Computed values

r²SCAN run on mitrofanovite Pt3Te4 [R-3m], Rh substituting for Pt (next to 3 Pt and 3 Te), 8.33% Rh finished: lattice parameter a = 4.008 Å, lattice constant c = 36.82 Å, average nearest-neighbor distance at the 6-coordinate dopant site = 2.656 Å, ΔV/V (per-atom volumes) = -0.261 %
r²SCAN run on SrCuInS3 [Cmcm] finished: lattice parameter a = 3.885 Å, lattice parameter b = 12.72 Å, lattice constant c = 10.12 Å
r²SCAN run on Rh3Bi2S2 [I213], Se substituting for S, 1 in 8 finished: lattice parameter a = 8.287 Å, average nearest-neighbor distance at the 3-coordinate dopant site = 2.436 Å, ΔV/V (per-atom volumes) = 0.903 %
r²SCAN run on CaLa2Zn3 [P4/mmm], substitutional Cd impurity at the Zn site (next to 4 Ca and 4 La), site fraction 1/12 finished: lattice parameter a = 3.740 Å, lattice constant c = 11.20 Å, average nearest-neighbor distance at the 8-coordinate dopant site = 3.314 Å, ΔV/V (per-atom volumes) = 0.620 %
r²SCAN run on TaNb2MoCo12 [I4mm] finished: lattice parameter a = 5.074 Å, lattice constant c = 14.36 Å
r²SCAN run on W2GaSi3 [P4mm] finished: lattice parameter a = 3.218 Å, lattice constant c = 8.031 Å
r²SCAN run on MgB4 [Pnma], Y substituting for Mg, 1 in 8 finished: lattice parameter a = 5.404 Å, lattice parameter b = 4.388 Å, lattice constant c = 7.598 Å, average nearest-neighbor distance at the 5-coordinate dopant site = 2.562 Å, ΔV/V (per-atom volumes) = 1.417 %
r²SCAN run on awaruite (Ni3Fe), substitutional Pd impurity at the Fe site, site fraction 1/8 finished: lattice parameter a = 3.526 Å, average nearest-neighbor distance at the 12-coordinate dopant site = 2.539 Å, ΔV/V (per-atom volumes) = 1.086 %
r²SCAN run on PbCd3S4 [Pm], substitutional As impurity at the S site (next to 3 Cd), site fraction 1/16 finished: lattice parameter a = 6.989 Å, lattice parameter b = 4.280 Å, lattice constant c = 7.338 Å, average nearest-neighbor distance at the 3-coordinate dopant site = 2.619 Å, ΔV/V (per-atom volumes) = 0.912 %
r²SCAN run on Cd4HgS2Se3 [R3m] finished: lattice parameter a = 4.275 Å, lattice constant c = 52.38 Å, ρ_calc = 5.715 g cm⁻³, mean NN distance = 2.596 Å, shortest interatomic distance = 2.549 Å
r²SCAN run on CdHg2Zn2Se5 [F222], substitutional Sb impurity at the Se site (next to 2 Hg and 2 Zn), site fraction 1/15 finished: lattice parameter a = 5.926 Å, lattice parameter b = 5.921 Å, lattice constant c = 30.61 Å, average nearest-neighbor distance at the 4-coordinate dopant site = 2.648 Å, ΔV/V (per-atom volumes) = 1.293 %
HSE06 run on Mg16PSe15 [Imm2] finished: lattice parameter a = 10.07 Å, lattice parameter b = 17.12 Å, lattice constant c = 10.19 Å
r²SCAN run on HfGe2Si3N8 [R-3m], substitutional Sn impurity at the Si site, site fraction 1/6 finished: lattice parameter a = 5.827 Å, lattice constant c = 14.41 Å, average nearest-neighbor distance at the 6-coordinate dopant site = 2.104 Å, ΔV/V (per-atom volumes) = 4.225 %
r²SCAN run on Sr3InCrO6 [R-3c], substitutional Cd impurity at the In site, site fraction 1/4 (remark: not the ground state) finished: lattice parameter a = 9.675 Å, lattice constant c = 11.21 Å, average nearest-neighbor distance at the 6-coordinate dopant site = 2.313 Å, ΔV/V (per-atom volumes) = 0.068 %
r²SCAN run on LaCuO3 [R-3c], substitutional P impurity at the Cu site, site fraction 1/8 finished: lattice parameter a = 5.494 Å, lattice constant c = 13.15 Å, average nearest-neighbor distance at the 6-coordinate dopant site = 1.714 Å, ΔV/V (per-atom volumes) = 0.013 %
r²SCAN run on AlB2-type NbB2 [P6/mmm], In substituting for Nb, 1 in 8 finished: lattice parameter a = 3.085 Å, lattice constant c = 3.437 Å, average nearest-neighbor distance at the 12-coordinate dopant site = 2.513 Å, ΔV/V (per-atom volumes) = 2.375 %
r²SCAN run on AgSb3 [R-3m] finished: lattice parameter a = 4.209 Å, lattice constant c = 20.59 Å, ρ_calc = 7.465 g cm⁻³, mean NN distance = 2.933 Å, shortest interatomic distance = 2.889 Å
r²SCAN run on Hf2PbC MAX phase, substitutional P impurity at the C site, site fraction 1/8 finished: lattice parameter a = 3.406 Å, lattice constant c = 14.60 Å, average nearest-neighbor distance at the 6-coordinate dopant site = 2.461 Å, ΔV/V (per-atom volumes) = 2.305 %
r²SCAN run on RuPt12Pd3 [P4/mmm], Ag substituting for Pt (site 4 of 5), 1 in 24 finished: lattice parameter a = 3.919 Å, lattice constant c = 15.76 Å, average nearest-neighbor distance at the 12-coordinate dopant site = 2.783 Å, ΔV/V (per-atom volumes) = 0.309 %
PBEsol run on Rb2NaHgF6 [I4/m], substitutional Cs impurity at the Rb site, site fraction 1/6 finished: lattice parameter a = 6.200 Å, lattice constant c = 8.934 Å, average nearest-neighbor distance at the 12-coordinate dopant site = 3.158 Å, ΔV/V (per-atom volumes) = 1.060 %
r²SCAN run on WTi2Si2C5 [R3m], substitutional B impurity at the C site (site 3 of 5), site fraction 1/20 finished: lattice parameter a = 3.186 Å, lattice constant c = 41.10 Å, average nearest-neighbor distance at the 4-coordinate dopant site = 2.030 Å, ΔV/V (per-atom volumes) = 0.803 %
HSE06 run on Cd2Zn5S5Te2 [R3m] finished: lattice parameter a = 4.078 Å, lattice constant c = 70.07 Å
PBEsol run on BaNiO3 [P6_3mc], substitutional Zr impurity at the Ba site, site fraction 1/6 finished: lattice parameter a = 5.510 Å, lattice constant c = 4.849 Å, average nearest-neighbor distance at the 18-coordinate dopant site = 2.982 Å, ΔV/V (per-atom volumes) = -1.547 %
r²SCAN run on CuGeAsSe [R3m] finished: lattice parameter a = 3.949 Å, lattice constant c = 19.32 Å, ρ_calc = 5.538 g cm⁻³, mean NN distance = 2.366 Å, shortest interatomic distance = 2.361 Å
r²SCAN run on Ge5Si [P31m], substitutional P impurity at the Si site, site fraction 1/6 finished: lattice parameter a = 6.888 Å, lattice constant c = 6.519 Å, average nearest-neighbor distance at the 4-coordinate dopant site = 2.400 Å, ΔV/V (per-atom volumes) = 0.170 %
r²SCAN run on Y2PdAu3Al4 [P-4m2], Fe substituting for Pd, 1 in 4 finished: lattice parameter a = 4.260 Å, lattice constant c = 10.53 Å, average nearest-neighbor distance at the 4-coordinate dopant site = 2.522 Å, ΔV/V (per-atom volumes) = -0.323 %
r²SCAN run on kesterite Cu2ZnGeTe4 finished: lattice parameter a = 6.023 Å, lattice constant c = 11.99 Å, ρ_calc = 5.921 g cm⁻³, mean NN distance = 2.579 Å, Te–neighbour distance averaged over the 4 closest atoms = 2.605 Å; vs measured: Cu2ZnGeTe4 (stannite, I-42m): density 6.067 g/cm³ (300 K, X-ray)
PBEsol run on LiTl4F5 [P1] finished: lattice parameter a = 9.519 Å, lattice parameter b = 9.520 Å, lattice constant c = 8.929 Å
r²SCAN run on Zr2PdSb3 [P-4m2], substitutional Ti impurity at the Zr site, 25% Ti-doped finished: lattice parameter a = 3.934 Å, lattice constant c = 8.528 Å, average nearest-neighbor distance at the 9-coordinate dopant site = 2.935 Å, ΔV/V (per-atom volumes) = -2.418 %
r²SCAN run on Ti2Sn [P63/mmc] finished: lattice parameter a = 4.735 Å, lattice constant c = 5.620 Å; vs measured: a = 4.653, c = 5.7 Å (Ni2In type)
r²SCAN run on Sn6SiGe7 [R3m] finished: lattice parameter a = 4.275 Å, lattice constant c = 73.68 Å
r²SCAN run on In3AlSb4 [Amm2] finished: lattice parameter a = 4.567 Å, lattice parameter b = 9.133 Å, lattice constant c = 12.91 Å